Simulation summary

BaPd2Al (P6_3/mmc) by SCAN -> near-Fermi-level density of states (DOS, window half-width ≈ 0.2 eV) 0.427 states/eV per atom
NbVWSi6 (Fmm2) by optB88-vdW -> near-Fermi-level density of states (DOS, window half-width ≈ 0.2 eV) 0.322 states/eV per atom